According to PBEsol on r2SCAN+rVV10 geometries, a free-standing (101) film of 3 cation layers cut from tetragonal (P42/nmc) Hf0.5Zr0.5O2 (indexed on a 3.6 × 3.6 × 5.2 Å cell, Hf and Zr in alternate planes, in-plane lattice relaxed, with areas as cut, bare) (remark: not checked against measurements) has a surface energy (mean of both faces) of 0.9 J/m².